Simulation summary

At the r²SCAN level, the Zn-N pair (Zn_Al–N_O) in α-Al2O3 (space group R-3c) (in its lowest form at each charge) (remark: not checked against measurements) shows an acceptor ionization energy (−/0) of 1.37 eV, a pressure coefficient of the (0/-1) transition level relative to the valence band maximum of 3 meV/GPa and a d[EC − ε(0/-1)]/dP of 47 meV/GPa.

At the DD-RSH-CAM level, interstitial Pt in Zn4SeS3 (space group P-43m) (an ordered alloy) (remark: a lower state may be missing; spin-orbit coupling matters here, and is left out; less sure for a partly filled d or f shell; this method missed its lab check) shows an ε(0/2+) − Ev of 1.15 eV and an Ec − ε(0/2+) of 2.56 eV.

At the HISS level, the H-As pair (H_i–As_C) in diamond (C) (net spin 1 μB at charge +1 and 0 μB at charge 0, in a metastable form at charge 0) (remark: the pair isn't bound at some charges; this method missed its lab check) shows an ε(0/+) − Ev of 3.19 eV and a donor ionization energy (0/+) of 2.83 eV.

According to PBEsol on r²SCAN geometries, Rh interstitial in a-Al2SiO5 (mean over cells' lowest sites) (remark: not checked against measurements; a learned potential made the glass; this method may prefer other sites) has an ε(+/2+) − Ev of 1.13 eV and an ε(0/+) − Ev of 2.07 eV.

At the HSE06 on r²SCAN geometries level, an extra Ag atom in hydrogenated amorphous silicon nitride (SiN:H) with 20% H (mean over cells' lowest sites) (remark: not checked against measurements; the glass is a bond-switching model; the guest binds to a flaw of the glass in some cells) shows an ε(−/+) − Ev of 2.95 eV.

According to DD-r²SCAN, substitutional Te on the O site (Te_O) in bixbyite In2O3 (space group Ia-3) (net spin 0 μB at charge +6 and 1 μB at charge +5, in a metastable form at charge +6) (remark: it has rearranged away from the named sites; a lower state was found; one charge is never the lowest (negative U); an unsure charge correction) has an ε(5+/6+) − Ev of 1.72 eV and an Ec − ε(5+/6+) of 1.80 eV.

According to r²SCAN, Al on Si's site next to a vacancy of N in beta-Si3N4 (space group P63/m) (on the N site with 3 Si neighbours at a mean 1.73 Å, net spin 1 μB at charge +1 and 0 μB at charge 0) (remark: one charge is never the lowest (negative U); one charge would lose its carrier to a band; this method missed its lab check) has an ε(0/+) − Ev of -0.06 eV and a donor ionization energy (0/+) of 5.04 eV.

According to r²SCAN, substitutional Sb on the Zr site (Sb_Zr) in monoclinic ZrO2 (space group P21/c) (net spin 0 μB at charge +1 and 1 μB at charge 0) (remark: one charge is never the lowest (negative U); this method missed its lab check) has an ε(0/+) − Ev of 2.77 eV and a donor ionization energy (0/+) of 1.38 eV.